C7H5NS5 in P-1 by r2SCAN+D3(BJ) => density 1.776 g/cm³, mean distance to the nearest neighbour 1.340 Å, lattice constant a 4.000 Å, lattice constant b 10.29 Å, lattice constant c 12.06 Å, mean distance from the S site to its first shell of neighbours 1.560 Å
Sc2In2Sb3F3 in C2, #5 by r²SCAN => density 4.807 g/cm³, mean distance to the nearest neighbour 2.419 Å, lattice constant a 12.08 Å, lattice constant b 6.362 Å, lattice constant c 7.581 Å, β of the conventional cell 118.4 °
MnCoNi14 in Amm2, #38 by r²SCAN => density 9.056 g/cm³, mean distance to the nearest neighbour 2.458 Å, lattice constant a 8.097 Å, lattice constant b 4.945 Å, lattice constant c 8.570 Å, mean distance from the Mn site to its 12 nearest neighbours 2.482 Å
Mo4Co4SiGe3 in P-43m by GGA-PBEsol => density 8.398 g/cm³, mean distance to the nearest neighbour 2.389 Å, lattice constant a 5.552 Å, mean distance from the Mo site to its 4 nearest neighbours 2.404 Å
NdScOS2 in P4/nmm, #129 by GGA-PBEsol => density 4.910 g/cm³, mean distance to the nearest neighbour 2.390 Å, lattice constant a 3.752 Å, lattice constant c 12.94 Å, mean distance from the Nd site to its 4 nearest neighbours 2.262 Å
KLaTi2O6 in Fm-3m by GGA-PBEsol => density 5.229 g/cm³, mean distance to the nearest neighbour 2.104 Å, lattice constant a 7.773 Å, shortest distance from Ti to another atom 1.943 Å
LaOs2Zn2C in P4/mmm, #123 by r²SCAN => density 11.51 g/cm³, mean distance to the nearest neighbour 2.324 Å, lattice constant a 4.106 Å, lattice constant c 5.668 Å, mean distance from the Os site to its 2 nearest neighbours 2.053 Å
Ta2Ni2AlIn in P-4m2, #115 by HSE => density 10.40 g/cm³, mean distance to the nearest neighbour 2.513 Å, lattice constant a 4.123 Å, lattice constant c 5.833 Å, mean distance from the Ni site to its 8 nearest neighbours 2.526 Å